Computed values

- VMoMnFeAl [#160], neutral manganese monovacancy (v_{Mn}), 35-atom supercell, referenced to the pure elements: r²SCAN defect formation enthalpy ΔH_f 1.86 eV
- AgInHfS4 [#74], neutral antisite silver on the hafnium sublattice (Ag_{Hf}), 56-atom supercell, referenced to the pure elements: GGA-PBEsol (remark: doubtful) defect formation enthalpy ΔH_f 5.94 eV
- Pt4SSe5Te2 [P1], neutral Se interstitial, 24-atom cell, from the pure elements: PET-OMat-S (machine-learned potential) (remark: doubtful: it includes the strain energy of another functional's geometry) defect formation enthalpy ΔH_f 2.32 eV
- double perovskite Cs2NaSbCl6 [#225], neutral cesium monovacancy (V_{Cs}), 30-atom supercell, referenced to the pure elements: r²SCAN defect formation enthalpy ΔH_f 4.96 eV
- Zn3Al [#123], neutral antisite zinc on the aluminum sublattice (Zn_{Al}), Al-rich environment, 32 atoms per supercell: HSE (remark: doubtful: it includes the strain energy of another functional's geometry) defect formation enthalpy ΔH_f -0.16 eV
- Pd2ZnIn [#225], neutral palladium monovacancy (V_{Pd}), 32-atom supercell, referenced to the pure elements: MS-PBEl (remark: doubtful: it includes the strain energy of another functional's geometry) defect formation enthalpy ΔH_f 0.91 eV
- Hf4AuZnC2 [#187], neutral zinc monovacancy (V_{Zn}), 32-atom supercell, referenced to the pure elements: HSE (remark: doubtful: it includes the strain energy of another functional's geometry) defect formation enthalpy ΔH_f 1.92 eV
- In2Ga2SnO8 [C2/m], neutral In-on-Ga antisite, 39-atom cell, from the pure elements: LDA (remark: doubtful: it includes the strain energy of another functional's geometry) defect formation enthalpy ΔH_f 0.74 eV
- Hf6N2O [#162], neutral hafnium monovacancy (V_{Hf}), 27-atom supercell, referenced to the pure elements: r²SCAN+SOC (remark: doubtful: it includes the strain energy of another functional's geometry) defect formation enthalpy ΔH_f 3.55 eV
- BaPdSn [#198], neutral tin self-interstitial (Sn_{i}), 24-atom supercell, referenced to the pure elements: BLYP (remark: doubtful: it includes the strain energy of another functional's geometry) defect formation enthalpy ΔH_f 2.06 eV
- Zn2SSe [Pmm2], neutral Zn-on-S antisite (site 1 of 3), 24-atom cell, from the pure elements: r²SCAN defect formation enthalpy ΔH_f 5.14 eV
- Ti8Ru3Pd [#123], neutral titanium monovacancy (V_{Ti}) (site 3 of 4), 48-atom supercell, referenced to the pure elements: r²SCAN defect formation enthalpy ΔH_f 3.60 eV
- LaRhGa6 [#123], neutral interstitial argon atom (Ar_{i}), 32-atom supercell, referenced to the pure elements: HSE (remark: doubtful: it includes the strain energy of another functional's geometry) defect formation enthalpy ΔH_f 6.17 eV
- HfCoSi [#62], neutral antisite cobalt on the silicon sublattice (Co_{Si}), 24-atom supercell, referenced to the pure elements: GGA-PBEsol defect formation enthalpy ΔH_f 2.27 eV
- Au9CuIn2 [#123], neutral antisite indium on the gold sublattice (In_{Au}) (site 4 of 4), 24-atom supercell, referenced to the pure elements: PET-MAD-S 1.6 (machine-learned potential) defect formation enthalpy ΔH_f -0.03 eV
- ZnCrPO5 [#2], neutral zinc monovacancy (V_{Zn}), 32-atom supercell, referenced to the pure elements: HSE (remark: doubtful: it includes the strain energy of another functional's geometry) defect formation enthalpy ΔH_f 4.40 eV